Simulation summary

With PBE, we obtain for the MoGeSi(110) surface in I4mm (9.3 Å film) a surface energy per unit area of 1.89 J/m^2.
With rev-vdW-DF2, we obtain for a (001)-cut slab of SiO₂ (about 9 Å thick, with S for the outermost O) an E_vac − E_CBM of 4.45 eV.
Calculations on the YIn₂GaN₄(010) surface in Cm (5.4 Å film) with r2SCAN+D3(BJ) yield a surface energy per unit area of 1.55 J/m^2.
Calculations on the (10-10) surface of Pd2In3 in P-3m1 (12.0 Å film) with PBE yield a work function of 4.34 eV.
Calculations on the (001) surface of Co2Pd in Immm (11.9 Å film) with PBEsol yield a surface energy per unit area of 2.78 J/m^2.
With r²SCAN, we obtain for Sr₂TiTaO₆ in P4/mmm a density of states within about 0.4 eV of the Fermi energy of 0.209 states/eV per atom.
With WC, we obtain for ordered Ge₀.₅Sn₁.₅SiN₄ in Pm a me* of 0.24 m_e.
Calculations on the epsilon-FeSi(001) surface in P2₁3 (6.6 Å film) with SevenNet-l3i5 (machine-learned potential) yield a surface energy per unit area of 1.87 J/m^2.
Calculations on the (110) face of altaite (PbTe) (9.1 Å film) with PBEsol yield a surface energy per unit area of 0.32 J/m^2.
Calculations on the β-Si₃N₄(0001) surface (5.8 Å film) with PET-MAD-S 1.6 (machine-learned potential) yield a surface energy per unit area of 2.89 J/m^2. In the lab, Si3N4 (phase not stated) shows a mean surface energy of 1.8 J/m² (clean powder surface).
Calculations on the ordered In₀.₂₅Ga₀.₇₅As₀.₂₅P₀.₂₅Sb₀.₅(010) surface in Cm (8.4 Å film) with PBEsol yield a calculated VBM–CBM gap of 0.85 eV.
Calculations on the fcc Au(001) surface (12.5 Å film) with LDA yield a density of states within about 0.2 eV of the Fermi energy of 0.330 states/eV per atom.